{"formula": "2H-SiC", "sg": "P63mc", "case": "+3% biaxial strain in the (0001) plane, other dimensions held", "xc": "DFT-PBE", "computed energy band gap [eV]": 2.4, "lab value": "unstrained SiC (2H, P63mc): band gap 3.2 eV"}
{"formula": "rutile SnO2", "sg": "P42/mnm", "case": "+1.5% biaxial strain in the (001) plane", "xc": "DFT-PBEsol", "computed energy band gap [eV]": 0.8, "lab value": "unstrained SnO2 (P42/mnm): band gap 3.5 eV (approximate)"}
{"formula": "spinel magnesium orthosilicate", "case": "at a pressure of 7.5 GPa", "xc": "HSE06@PBE", "computed energy band gap [eV]": 7.4, "lab value": "Mg2SiO4 (forsterite, Pnma) at ambient pressure: band gap 8.7 eV (300 K, normal-incidence specular reflectance)"}
{"formula": "ordered BaMo0.5W0.5O4", "sg": "I-4", "xc": "LAK", "computed energy band gap [eV]": 4.6}
{"formula": "rock-salt calcium sulfide", "case": "+1.6% biaxial strain parallel to (111)", "xc": "GLLB-SC", "computed energy band gap [eV]": 4.5, "lab value": "unstrained CaS (NaCl type, Fm-3m): band gap 4.43 eV (single crystal, 2 K, indirect, X conduction band to Gamma valence band)"}
{"formula": "face-centered cubic palladium", "case": "shear strain of +1.12% between the [110] and [001] directions", "xc": "AM05", "computed energy band gap [eV]": 0.0, "lab value": "unstrained Pd (Fm-3m): band gap 0 eV (a metal, no gap)"}
{"formula": "Mg3ZnO4", "sg": "P4/mmm", "case": "-2.4% biaxial strain in the (001) plane", "xc": "hybrid DFT (HSE06)", "computed energy band gap [eV]": 4.5}
{"formula": "Sc2AsP", "sg": "P4/mmm", "xc": "DFT-PBEsol", "computed energy band gap [eV]": 0.0}
{"formula": "diamond (carbon)", "case": "at a pressure of 5 GPa", "xc": "HSE06@PBE", "computed energy band gap [eV]": 5.3, "lab value": "C (diamond, Fd-3m): band gap 5.47 eV (undoped)"}
{"formula": "AlBNP", "sg": "P3m1", "case": "+0.8% biaxial strain parallel to (0001)", "xc": "PW91", "computed energy band gap [eV]": 1.3}
{"formula": "ordered Sn0.25Si0.75", "sg": "P3m1", "xc": "DFT (LDA)", "remark": "doubtful: so small a gap may close between the k-points", "computed energy band gap [eV]": 0.0}
{"formula": "cubic boron nitride", "case": "(001) biaxial strain, ε∥ = -4.5%, ε⊥ = 0", "xc": "HSE06@PBE", "computed energy band gap [eV]": 5.5, "lab value": "unstrained BN (cubic, F-43m): band gap 6.1 eV (single crystal, indirect, absorption onset, reflectance and transmittance)"}